With r2SCAN, we obtain for the (211) twin boundary in β-Sn (remark: r2SCAN puts another bulk phase lower; a lower structure may exist; may depend on the cell's size) a shortest distance between two tin atoms of 3.00 angstrom.